Simulation summary

formula; space group; system; theory; remark; result
BaCo2Cu; Cm; -; HSE06; -; calculated band gap 0.00 eV
Al3NP2; P3m1; -; PET-MAD-S 1.6+D3(BJ) (machine-learned potential); -; energy of formation -0.71 eV per atom
MgY2HfO6; R-3; -; r²SCAN; -; elastic Debye temperature 483.1 K
In5P4Sb; I-4m2; -3% biaxial strain in the (001) plane; PBEsol; -; "energy relative to the unstrained cell 13.14 meV/atom; mean in-plane stress, positive in tension -2.664 GPa"
SrPd2Au; R-3m; -; r²SCAN; -; "density 9.050 g/cm³; mean distance to the nearest neighbour 2.747 Å; lattice constant a 4.617 Å; lattice constant c 14.83 Å; mean distance from the Sr site to its 2 nearest neighbours 2.894 Å"
VRh; P2/m; -; r²SCAN; -; "lattice constant a 4.484 Å; lattice constant b 2.754 Å; lattice constant c 6.538 Å; density 9.539 g/cm³; mean distance to the nearest neighbour 2.530 Å; β of the conventional cell 95.61 °"
Y3SiC; Pm-3m; on the lattice of Sc3SiC; HSE06; without LO-TO splitting; top optical phonon 612 cm⁻¹
half-Heusler ZnNiSb; -; -; PBEsol; -; "electron-phonon coupling constant λ 0.304; electrons' mean free path at 300 K 13.33 nm"
AgCuZn2; I4/mmm; -; r2SCAN-L; -; "density of states within about 0.2 eV of the Fermi level 0.258 states/eV per atom; mean Fermi velocity 13.44 10⁵ m/s"
Sc2Au2CuAg; I4/mmm; -; N12; -; energy of formation -0.47 eV per atom
Co4Ga3Ge; P4/mmm; +0.5% uniaxial strain along [110]; PET-OMat-S (machine-learned potential); -; "energy relative to the unstrained cell 0.099 meV/atom; uniaxial stress, positive in tension 0.577 GPa"
Hg5BeSe2Te4; P3m1; -; vdW-DF-cx; doubtful: it includes the strain energy of another functional's geometry; energy of formation -0.09 eV per atom
La2ZnSi; Fm-3m; -; r²SCAN; -; resistivity at 300 K 45.9 μΩ cm
AgCuZnSiTe4; I-4; -; HSE06; -; energy of formation -0.29 eV per atom
PdPtNi2GeSi; P4mm; -; HSEsol; -; calculated band gap 0.00 eV
RhCo4; I4/m; -; PBEsol+SOC; -; net moment 1.51 μB per atom